We ran r²SCAN+rVV10 on MgP2Se6Zn8 (Imm2, #44) and found that its ΔE_f is -0.69 eV per atom.
When C6K(0001) surface (P63/mmc, #194) is calculated with r²SCAN, the workfunction is 2.45 eV.